Q: What does r2SCAN give for Ni substituting for Sc at the Σ5 (210)[001] symmetric tilt grain boundary in L1_2-Al3Sc (optimal segregation site, A = 1.12 nm² per solute atom)?
A: The closest Ni-Al separation at the solute atom is 2.42 Å, the closest Ni-Sc separation at the solute atom is 2.69 Å and the Voronoi cell volume of the Ni solute is 14.4 Å³.

Q: What does r2SCAN give for Ni-for-Al substitution at the Σ5 (310)[001] symmetric tilt grain boundary in RuAl of CsCl type (optimal segregation site, A = 0.84 nm² per solute atom)?
A: The closest Ni-Al separation at the solute atom is 2.35 Å, the closest Ni-Ru separation at the solute atom is 2.58 Å, the Q_Bader(Ni solute) is -0.39 e, the atomic magnetic moment of the Ni solute, Hirshfeld partitioning is 0.46 Bohr magnetons and the Voronoi cell volume of the Ni solute is 14.9 Å³.